optB88-vdW//rev-vdW-DF2 gives *CCHCHCHC(C)CHC → *CCHC(C)CHCHCC + *H on Ru(0001) predosed with oxygen to 3.9 atoms nm⁻² (supercell area of 1.02 nm²) (remark: not checked against measurements; the layer rearranges into a higher form than its reference, and a lower one may exist) a reaction energy for separately adsorbed reactants and products of 1.08 eV.
rev-vdW-DF2 gives the reaction MoO2(CH3)I* + H* → MoO2I* + CH4* on the Mo(110) surface (remark: this method puts whole depositions too far uphill; a bond is so stretched that an adsorbate may be little more than its pieces) a reaction energy for separately adsorbed reactants and products of 0.22 eV.